Simulation summary

Within harmonic transition-state theory on r2SCAN+rVV10//rev-vdW-DF2, the reaction Ru(C2H5)Cp(CO)2* → RuCp(CO)2* + C2H5* on Ru(10-15) precovered with 8.9 CO per nm² (lateral cell area: 1.69 nm²) (remark: the same calculation in rev-vdW-DF2 missed its lab check on clean surfaces' barriers; the barrier may be far too high, as the path may not begin at the reactant's lowest pose; may be too fast, as any rise to the separated fragments isn't counted) is found to have a log10(k_f/s⁻¹) at 200 °C of 3.8, a log10(k_f/s⁻¹) at 300 °C of 5.6 and a log10(k_f/s⁻¹) at 400 °C of 6.9.